* RuGa2Al6 (space group #189): PET-OMat-S (machine-learned potential) G_Hill 35.47 GPa, Hill Young's modulus E_H 93.51 GPa, elastic stiffness c11 151.7 GPa, elastic stiffness c12 65.63 GPa, elastic stiffness c13 66.02 GPa, elastic stiffness c33 94.98 GPa
* TaSiSb (space group #129): GGA-PBEsol bulk elastic modulus 151 GPa
* Hf2GeSiO8 (space group Cmm2), on the lattice of Hf2SnSiO8: mTASK calculated bandgap 4.31 eV
* SrAgIn2Ge (space group #107): GGA-PBEsol lowest optical-branch frequency at the BZ center (negative for an imaginary mode) 65.83 1/cm, phonon contribution to the basal-plane electrical resistivity at room temperature 11.89 uOhm cm, c-axis ρ_e-ph at room temperature 58.38 uOhm cm, EPC constant λ 0.269, electronic MFP λ_e (T = 300 K) 15.94 nm
* AlRhF6 (space group #148), -3% strain applied along the [1-100] axis: GGA-PBEsol volume per atom 11.0 Å3/atom
* 211 MAX phase Ta2AlC, biaxially strained by +1.2% in the (10-10) plane: r2SCAN meta-GGA (remark: without LO-TO splitting) top zone-centre optical mode 671 1/cm
* RbIBr2 (rubidium dibromoiodide) (space group #166): r2SCAN+D3(BJ)-ATM average high-frequency dielectric constant 3.647, isotropically averaged refractive index n(λ → ∞) 1.910, double refraction (n_e − n_o) 0.631
* AuGa (space group #62): r2SCAN meta-GGA (remark: without LO-TO splitting) top zone-centre optical mode 200 1/cm
* Be4Se3O (space group #215), -2% strain applied along the [110] axis: GGA-PBEsol elastic strain energy 3.110 meV/atom, stress along the uniaxial loading direction (positive for tension) -3.591 GPa
* Na2TeO4 (sodium tellurate) (space group #121): GGA-PBEsol (remark: doubtful) directional harmonic mean hole mass ⟨1/m_h*⟩⁻¹ 8.098 m_e
* Sc2SnN3 (space group #71): GGA-PBEsol Debye temperature Θ_D from the average sound velocity 577.0 K
* CdI2-type nickel dioxide, sheared by +3% between the [11-20] and [0001] axes: rVV10 (remark: doubtful: it relaxed to a cell whose proportions differ from the given one's by over 8%) elastic strain energy 0.335 meV/atom, shear stress 0.358 GPa
* Bi6WO12 (space group #148): GGA-PBEsol (remark: doubtful: two programs disagree under PBEsol) static dielectric constant ε_0 58.3
* Cd4SnS5 (space group I4/mmm): DFT-LDA DOS within ~0.2 eV of E_F 0.140 states/eV per atom
* Sr2ScPO6 (space group I4/mmm), on the lattice of Sr2ScSbO6: HSE06+BSE electron–hole binding energy of the lowest direct excitonic state 0.776 eV, RI at 589 nm (incl. excitons) 2.045
* In5Ga2As7 (space group #119): GGA-PBEsol lowest optical-branch frequency at the BZ center (negative for an imaginary mode) 34.97 1/cm
* Ca3PI3 (space group #6), with the lattice vectors of Cd3PI3: GGA-PBEsol (remark: doubtful) average high-frequency dielectric constant 5.014, isotropically averaged refractive index n(λ → ∞) 2.239
* CuScSn (space group #186), with the lattice vectors of CuTiSn: GGA-PBEsol calculated bandgap 0.00 eV
* LaTi2CoIr (space group #63): r2SCAN meta-GGA (remark: without LO-TO splitting) top zone-centre optical mode 313 1/cm
* ordered GaAs0.4Sb0.6 (space group #119): r2SCAN meta-GGA volume per atom 26.3 Å3/atom
* SnSiGe2 (space group R3m): HSE06 hybrid DFT (remark: doubtful) calculated bandgap 0.24 eV
* Si7C (space group Pmm2), +2.4% uniaxial strain along [010]: GGA-PBEsol elastic strain energy 5.017 meV/atom, stress along the uniaxial loading direction (positive for tension) 3.854 GPa
* Rb2AuCl (space group #123): GGA-PBEsol lowest optical-branch frequency at the BZ center (negative for an imaginary mode) 53.62 1/cm, average high-frequency dielectric constant 4.255, isotropically averaged refractive index n(λ → ∞) 2.063, double refraction (n_e − n_o) -0.240
* ordered W0.5Mo0.5Se2 (space group #8), under 4 GPa pressure: rVV10 volume per atom 19.9 Å3/atom